Simulation summary

DFT (HSE06) predicts that SrCe₂O₄ (space group Fd3̄m) (start: HSE06) has a bandgap of the HSE06 calculation used as input to G0W0 of 2.37 eV.